Calculated properties

Sc₃MgCo (P2₁/m) by r2SCAN => mean atomic volume 22 Å³ per atom